{"formula": "Li3Zn", "sg": "No. 225", "xc": "DFT (r2SCAN)", "DOS near EF (about ±0.2 eV) [states/eV per atom]": 0.431, "average vF [10⁵ m/s]": 7.936, "GH [GPa]": 8.45, "Young's modulus E in the Hill approximation [GPa]": 22.71, "stiffness matrix element C11 [GPa]": 26.49, "stiffness matrix element C12 [GPa]": 22.89}
{"formula": "Ti2FeAuCo2Al2", "sg": "No. 115", "case": "+1.5% biaxial strain parallel to (001), zero out-of-plane strain", "xc": "SevenNet-l3i5 (machine-learned potential)", "remark": "doubtful: it relaxed to a cell whose proportions differ from the given one's by over 8%", "elastic strain energy [meV/atom]": 5.633, "mean in-plane stress (negative in compression) [GPa]": 4.394}
{"formula": "ZrSi3C2Ge2", "sg": "No. 115", "xc": "PET-MAD-S 1.6 (machine-learned potential)", "formation enthalpy [eV per atom]": 0.0}
{"formula": "Zr2PtNiSi4", "sg": "No. 6", "case": "(100) in-plane biaxial strain of +1.5%", "xc": "DFT (PBEsol)", "DOS near EF (about ±0.2 eV) [states/eV per atom]": 0.541, "elastic strain energy [meV/atom]": 4.550, "mean in-plane stress (negative in compression) [GPa]": 3.186}
{"formula": "CuAuAl2Se4", "sg": "I-4", "case": "at 4 GPa", "xc": "DFT (PBEsol)", "atomic volume [Å³ per atom]": 21}
{"formula": "BaAg2SiSe4", "sg": "I-42m", "xc": "PET-MAD-S 1.6 (machine-learned potential)", "lowest optical phonon frequency at Γ (imaginary shown as negative) [cm⁻¹]": 26.12}
{"formula": "ScAu3O6", "sg": "P-1", "xc": "DFT (PBEsol)", "lowest optical phonon frequency at Γ (imaginary shown as negative) [cm⁻¹]": 98.57}
{"formula": "NaIn4I5", "sg": "No. 166", "xc": "LAK", "remark": "doubtful: it includes the strain energy of another functional's geometry", "formation enthalpy [eV per atom]": -0.9}
{"formula": "NaSnPO5", "sg": "No. 15", "xc": "DFT (LDA)", "calculated min. direct gap [eV]": 3.195}
{"formula": "W3Au", "sg": "No. 223", "case": "+1.6% uniaxial strain parallel to [111]", "xc": "AM05", "atomic volume [Å³ per atom]": 16}
{"formula": "Zr4Ta2SiC4", "sg": "No. 12", "case": "2 GPa", "xc": "hybrid DFT (HSE06)", "calculated band-gap energy [eV]": 0.0}
{"formula": "HfTaMn2", "sg": "No. 225", "xc": "DFT (PBEsol)", "ρ_calc [g/cc]": 13.53, "mean nearest-neighbour distance [Å]": 2.655}
{"formula": "α-sodium monouranate", "case": "sheared by +3% between the [100] and [010] axes", "xc": "DFT (PBEsol)", "lowest optical phonon frequency at Γ (imaginary shown as negative) [cm⁻¹]": 55.65, "average high-frequency dielectric constant": 3.835, "directionally averaged long-wavelength refractive index": 1.958}
{"formula": "MnFe2MgN", "sg": "P4/mmm", "case": "-1% biaxial strain in the (001) plane", "xc": "DFT (PBEsol)", "DOS near EF (about ±0.2 eV) [states/eV per atom]": 0.830, "spin polarization near the Fermi level [%]": -15.94, "highest spin magnetic moment among all atomic sites [μB]": 1.551, "orbital magnetic moment μL of the most magnetic species [μB]": 0.033, "elastic strain energy [meV/atom]": 2.651, "mean in-plane stress (negative in compression) [GPa]": -3.852}
{"formula": "Sb2Ga3As5", "sg": "No. 44", "xc": "DFT (r2SCAN)", "formation enthalpy [eV per atom]": -0.2}
{"formula": "YSc2GaN4", "sg": "No. 1", "case": "P1 ordered phase, 54% dissimilar pairs", "xc": "TM", "average electron effective mass [mₑ]": 0.32}